Calculations on MgCdSSe [P3m1] (at a pressure of 1.5 GPa) with WC yield a computed bandgap of 1.64 eV. Calculations on In2Ga4AlP7 [Imm2] (uniaxially strained by +1% along [100]) with HISS yield a computed bandgap of 2.24 eV. Calculations on Nb3CN2 [Amm2] with MACE-MPA-0 (machine-learned potential) yield an isotropic shear modulus μ (Hill approximation) of 85.16 GPa, an E_VRH of 231.4 GPa, a VRH Poisson's ratio of 0.358, a polycrystalline P-wave velocity of 7.193 km s⁻¹, a S-wave velocity of the polycrystalline material of 3.378 km s⁻¹ and a Debye temperature from elastic constants of 497.0 K. With r2SCAN, we obtain for Ga3AlAs2Sb2 [Pmm2] ((100)-plane biaxial strain: +0.8%) a minimum optical phonon frequency ω_min at the Γ point (imaginary modes negative) of 54.93 1/cm. Calculations on Au2AgAl [P4/mmm] with r2SCAN yield an electronic density of states near the Fermi level (within about 0.2 eV) of 0.251 states/eV per atom, an unscreened plasma energy averaged over polarisation directions of 7.752 eV, an unscreened plasma energy in the basal plane of 8.090 eV, an intraband plasma frequency ωp (E ∥ c) of 7.026 eV, a directionally averaged resistivity–mean free path product of 10.58 10⁻¹⁶ Ω m² and a ρ0λ within the basal plane of 9.714 10⁻¹⁶ Ω m². With r2SCAN, we obtain for Al3PAs2 [I-4m2] ((001)-plane biaxial strain: +2%) a lattice constant a of 4.046 angstrom, a unit-cell parameter c of 16.47 angstrom, a density ρ of 3.223 g/cm3, a nearest-neighbor distance averaged over all atoms of 2.436 angstrom, a shortest As–neighbor distance in the first coordination shell of 2.463 angstrom and a maximum first-shell bond length around arsenic of 2.464 angstrom. With HSE06, we obtain for BeCdO2 [I-42d] (at a pressure of 3 GPa) a computed Eg^dir of 3.061 eV. With r2SCAN+rVV10, we obtain for Pb4ZnS2Te3 [R3m] a mean atomic volume of 36.5 Å³ per atom. Calculations on In2STe2 [Imm2] with r2SCAN (remark: without LO-TO splitting) yield a top zone-centre optical mode of 331 1/cm. Calculations on Ti5VNiPd [Pmm2] (+3% biaxial strain in the (100) plane) with r2SCAN+SOC yield a mean atomic volume of 15.5 Å³ per atom. With r2SCAN, we obtain for In2GaAlP4 [P-4m2] a second-order elastic constant C33 of 116.3 GPa, a second-order elastic constant C44 of 55.64 GPa, a VRH Poisson's ratio of 0.268, an empirical Vickers hardness estimate of 6.477 GPa, a polycrystalline P-wave velocity of 5.758 km s⁻¹ and a S-wave velocity of the polycrystalline material of 3.241 km s⁻¹. With LDA, we obtain for Zr2GeS5Te [Cm] a mean atomic volume of 23.0 Å³ per atom. With GAM, we obtain for Mo3N2 [R-3c] a mean atomic volume of 11.4 Å³ per atom. Calculations on Ga4N3As [P3m1] (biaxially strained by +3% in the (10-10) plane, cell otherwise fixed) with PBEsol yield an electrical resistivity at 300 K of 39.5 micro-ohm cm. With LDA, we obtain for CrB-type ScSi [Cmcm] (-1% uniaxial strain along [010]) (remark: without LO-TO splitting) a top zone-centre optical mode of 403 1/cm. With PBEsol, we obtain for BaSr4O5 [C2/m] an average high-frequency dielectric constant of 3.974 and a polarization-averaged long-wavelength refractive index of 1.994. With HSE06, we obtain for Li3AgSi2O6 [P2_1] an E_form of -2.27 eV atom⁻¹. With SevenNet-l3i5 (machine-learned potential), we obtain for Mg2LaAs2 [P-3m1] (remark: without LO-TO splitting) a top zone-centre optical mode of 230 1/cm. With r2SCAN-L, we obtain for Ca4S3Se [P4/mmm] (at a pressure of 0.5 GPa) a mean atomic volume of 23.3 Å³ per atom. Calculations on Lu2InGe [Amm2] with SevenNet-0 (machine-learned potential) yield an E_form of -0.60 eV atom⁻¹. Calculations on Sr3CaSO3 [Amm2] with r2SCAN yield an average distance from S to its 6 nearest neighbors of 2.779 angstrom. Calculations on MgYAuGa [F-43m] with PBEsol yield a Debye temperature from elastic constants of 236.7 K. Calculations on NiAu4Ag [P4/mmm] with MACE-MPA-0 (machine-learned potential) yield a mean atomic volume of 16.8 Å³ per atom. With PET-MAD-S 1.6 (machine-learned potential), we obtain for In2Pb [C2/m] (remark: without LO-TO splitting) a top zone-centre optical mode of 94 1/cm. Calculations on ScGaAl2N4 [P4mm] with PET-MAD-S 1.6 (machine-learned potential) yield a bulk modulus B0 of 231 GPa. With LDA, we obtain for thortveitite-type Sc2Ge2O7 [C2/m] an E_form of -2.88 eV atom⁻¹. Calculations on InAl3N4 [Pm] with PBE0@PBE yield a computed Eg^dir of 4.014 eV. With r2SCAN, we obtain for YTiN2 [R-3m] (at the lattice parameters of YHfN2) a computed bandgap of 0.00 eV. Calculations on SnO [Pmn2_1] (biaxially strained by +2% in the (001) plane, cell otherwise fixed) with r2SCAN+rVV10 yield a minimum optical phonon frequency ω_min at the Γ point (imaginary modes negative) of 103.2 1/cm. Calculations on MoPt2-type VNi2 (uniaxially strained by +2% along [001]) with HSE06 yield a minimum optical phonon frequency ω_min at the Γ point (imaginary modes negative) of 186.9 1/cm. Calculations on InAl2N3 [P-3m1] (at a pressure of 9 GPa) with HSE06 yield a computed Eg^dir of 4.583 eV. With HSE06, we obtain for VCu3 [I4/mmm] (at the lattice parameters of VNi3) a magnetization M of 0.61 μ_B/atom.